First-principles data

At the r2SCAN+rVV10 level, monoclinic Na2BaSi2O6 [#4] shows a net magnetic moment of 0.00 μB per atom.

According to r2SCAN, the (10-10) surface of Ti2IrGa3 [P63/mmc] has an adsorption energy of whole H2 in r2SCAN of -0.37 eV.

At the r2SCAN+U, scaled to measurement level, MgZn2Se3 [Cc] shows an energy of Mn²⁺'s emission from r2SCAN+U of 2.25 eV.

According to HSE06+D3, cubic ordered AlSb0.75As0.25 [#215] has a calculated least direct gap of 1.59 eV, a calculated band gap with spin-orbit coupling of 1.31 eV, a density of 4.29 g/cm³ and an energy above competing phases of 24 meV/atom.

At the r2SCAN level, the (001) orthorhombic SrTb2O4 surface [#62] (remark: with the H2O split) shows an adsorption energy of H2O on a metal or metalloid ion of -1.71 eV and an adsorption energy of CO on a metal or metalloid ion less that of H2O of 1.28 eV.

In the lab, K3Bi (P63/mmc) shows a density of 2.98 g/cm³ (hexagonal, calculated density). At the optB86b-vdW level, hexagonal K3Bi [P63/mmc] shows a density of 3.08 g/cm³ and an energy above competing phases of -97 meV/atom.

At the the study of a defect (r2SCAN+rVV10, against HSE06's band edges) level, Cu on Mg's site in Ag2MgSiTe4 [I-42m] shows a defect's formation energy in mid-gap, under the growth that favours it of 0.08 eV.

At the r2SCAN level, tetragonal YNiCuSi2 [#119] shows a formation energy of -0.75 eV per atom.